Task: estimate the r2SCAN result for Cs₃(B₁₂H₁₂)At (space group R3̄m, no. 166).
Answer: nearest neighbours (B–H) 1.20 Å, nearest neighbours (Cs–H) 3.21 Å and nearest neighbours (Cs–At) 3.72 Å

Task: estimate the r2SCAN+rVV10 result for Ba3Ga2Sb4 (space group C2/m).
Answer: mean Bader charge (Ba) 1.30 e, mean Bader charge (Ga) 0.20 e and mean Bader charge (Sb) -1.07 e

Task: estimate the r2SCAN+rVV10 result for ScHf₂Te₄ (space group C2/m, no. 12).
Answer: permittivity at 633 nm (ε1) 7.1 and permittivity at 633 nm (ε2) 5.6

Task: estimate the r2SCAN result for LaYAg₂ (space group P4/mmm, no. 123).
Answer: mean Bader basin volume (La) 23.8 Å³, mean Bader basin volume (Y) 18.2 Å³ and mean Bader basin volume (Ag) 30.5 Å³